r2SCAN+rVV10 gives CsZn2InCl8 (R-3) a conduction-band effective mass parallel to the ab plane of 0.66 m_e and an electron effective mass m_e* along the c direction of 1.2 m_e.

r2SCAN+U+rVV10 gives Rb3MnCl6 (rubidium manganese chloride) (P21/c) a site-resolved magnetic moment (Mn) of 3.77 μ_B.

r2SCAN meta-GGA gives Mg3Au2Ge (magnesium gold germanide) (P4/mmm) an Au 5d orbital occupancy per atom of 9.8, a barycentre of the filled part of the Au 5d band referenced to the Fermi energy of -5.14 eV, a Ge 4s orbital occupancy per atom of 1.8, a barycentre of the filled part of the Ge 4s band referenced to the Fermi energy of -8.25 eV, a Ge 4p orbital occupancy per atom of 3.5 and a barycentre of the filled part of the Ge 4p band referenced to the Fermi energy of -3.02 eV.

r2SCAN meta-GGA predicts that the Mg-Zn-Ga compound Mg6ZnGa (I4/mmm) has a mean Bader basin volume V_Bader of Mg of 16.1 Å³, a mean Bader basin volume V_Bader of Zn of 30.5 Å³ and a mean Bader basin volume V_Bader of Ga of 35.3 Å³.